Q: What does r²SCAN+rVV10 shifted to the HSE06 gap give for C7H2Ag2O6 in C2/c, #15?
A: The refractive index at 589 nm (at 39° from a) is 1.69, the refractive index at 589 nm (at 32° from c) is 2.04 and the refractive index at 589 nm (along b) is 2.32.

Task: estimate the r²SCAN+rVV10 shifted to the HSE06 gap result for Ba2ZrSe4 in P21/m.
Answer: refractive index at 589 nm (at 9° from c) 2.51, refractive index at 589 nm (along b) 2.53 and refractive index at 589 nm (nearly perpendicular to the bc plane) 2.55

Q: What does r²SCAN shifted to the HSE06 gap give for Na3RhN6O12 in R-3m, #166?
A: The refractive index at 589 nm (across c) is 1.79 and the refractive index at 589 nm (along c) is 2.04.

Task: estimate the r²SCAN shifted to the HSE06 gap result for Li4ZnCl6 in Cc.
Answer: refractive index at 589 nm (at 15° from a) 1.64, refractive index at 589 nm (along b) 1.65 and refractive index at 589 nm (at 32° from c) 1.66

Q: What does r²SCAN shifted to the HSE06 gap give for Nb2Ac3N5S2 in I4/mmm, #139?
A: The refractive index at 589 nm (across c) is 3.30 and the refractive index at 589 nm (along c) is 3.17.

Q: What does r²SCAN shifted to the HSE06 gap give for Li2Fr2GeO4 in P-1, #2?
A: The refractive index at 589 nm (at 34° from b) is 1.78, the refractive index at 589 nm (at 45° from a) is 1.79 and the refractive index at 589 nm (at 39° from c) is 1.80.

Q: What does r²SCAN shifted to the HSE06 gap give for AgCaAs in Pnma, #62?
A: The refractive index at 589 nm (along a) is 4.24, the refractive index at 589 nm (along b) is 3.76 and the refractive index at 589 nm (along c) is 4.90.

Task: estimate the r²SCAN+rVV10 shifted to the HSE06 gap result for PdIBr4 in P-1, #2.
Answer: refractive index at 589 nm (at 33° from a) 3.20, refractive index at 589 nm (at 17° from c) 3.67 and refractive index at 589 nm (at 40° from b) 4.33

Q: What does r²SCAN shifted to the HSE06 gap give for TiLaSbO6 in P312, #149?
A: The refractive index at 589 nm (across c) is 2.05 and the refractive index at 589 nm (along c) is 1.98.

Q: What does r²SCAN+rVV10 shifted to the HSE06 gap give for C9H12N4O4S in P-1, #2?
A: The refractive index at 589 nm (at 34° from a) is 1.50, the refractive index at 589 nm (at 43° from c) is 1.91 and the refractive index at 589 nm (at 21° from b) is 1.92.

Q: What does r²SCAN shifted to the HSE06 gap give for ordered Ba2Sr0.25Ca0.75WO6 in P-1, #2?
A: The refractive index at 589 nm (at 40° from a) is 2.09, the refractive index at 589 nm (at 26° from c) is 2.09 and the refractive index at 589 nm (at 29° from b) is 2.10.

Q: What does r²SCAN+rVV10 shifted to the HSE06 gap give for Li2TeCl6 in P-31m, #162?
A: The refractive index at 589 nm (across c) is 2.27 and the refractive index at 589 nm (along c) is 2.20.